Calculated properties

orthorhombic Cu2Y3Ge3 (Cmcm); r²SCAN; magnetic moment 0.13 μB per atom
V2MoPt8 (C2/m); r²SCAN; magnetic moment 0.00 μB per atom
trigonal RuNaCs2Cl6 (P-3m1); r2SCAN+rVV10; magnetic moment 0.00 μB per atom
monoclinic Ca6As2N (P21/c); r2SCAN+rVV10; magnetic moment 0.11 μB per atom
tetragonal Co3Ti2Y (P4/mmm); r²SCAN; magnetic moment 0.36 μB per atom
monoclinic Ni3VO8As (C2/m); r2SCAN+U; magnetic moment 0.00 μB per atom
YFe6As4 (P-6m2); r²SCAN; magnetic moment 0.00 μB per atom
monoclinic Hf2NpCa3N6 (C2/m); r²SCAN; magnetic moment 0.00 μB per atom
orthorhombic FeBaN3 (Pmc21); r²SCAN; magnetic moment 0.00 μB per atom
CaMnHf2N4 (Cmcm); r²SCAN; magnetic moment 0.00 μB per atom
Cu(HSeO3)2 (P21/c); r²SCAN; magnetic moment 0.00 μB per atom
tetragonal AuCo2FeN (P4/mmm); r²SCAN; magnetic moment 1.22 μB per atom
rhombohedral PuTl2CsI6 (R3); r2SCAN+U; magnetic moment 0.50 μB per atom
monoclinic PuCuAgO5 (C2/c); r2SCAN+U; magnetic moment 0.00 μB per atom
rhombohedral Hf3CoSe6 (R-3); r²SCAN; magnetic moment 0.00 μB per atom
triclinic FeMnB (P-1); r²SCAN; magnetic moment 0.00 μB per atom
trigonal Am6Al2SiS14 (P3); r²SCAN; magnetic moment 1.57 μB per atom
monoclinic Cu4NaF8 (C2/m); r2SCAN+U; magnetic moment 0.23 μB per atom
tetragonal Cu3AgO4 (P42/m); r²SCAN; magnetic moment 0.00 μB per atom
monoclinic HfNpCe2N4 (P2/m); r²SCAN; magnetic moment 0.00 μB per atom
MoOSeCl7 (P-1); r2SCAN+U+rVV10; magnetic moment 0.00 μB per atom
monoclinic V2CuBaNa2O8 (C2/c); r²SCAN; magnetic moment 0.00 μB per atom
trigonal Np2AcCs3O9 (P-3m1); r²SCAN; magnetic moment 0.00 μB per atom
cubic AlIrFe2 (F-43m); r²SCAN; magnetic moment 1.38 μB per atom